r²SCAN run on diamond cubic Si in Fd-3m, Pt on Si's site next to interstitial H, in its lowest form at each charge finished: relaxation volume of the defect with charge 0 = 1.4 Å³, lower bound over defect orientations of the formation energy change per unit tensile biaxial strain in the (001) plane, defect charge 0 = -26 meV/%, upper bound over defect orientations of the formation energy change per unit tensile biaxial strain in the (001) plane, defect charge 0 = -3 meV/%, dE_f/dε for uniaxial stress ∥ [110] (ε > 0 in tension, q = 0, min. over orientations) = -37 meV/%, highest slope of formation energy vs. tensile strain among defect orientations, uniaxial stress along [110], charge 0 = 35 meV/%
CCSD(T)//ωB97X-D3(BJ) run on gas-phase dissociative ionization e⁻ + MoOCl(NEtMe) → MoO(NEtMe)⁺ + Cl + 2 e⁻ (remark: not checked against measurements; some of this molecule's thresholds have a large triples correction; a ground state's spin is unsure) finished: reaction threshold energy from thermochemistry at 0 K = 11.57 eV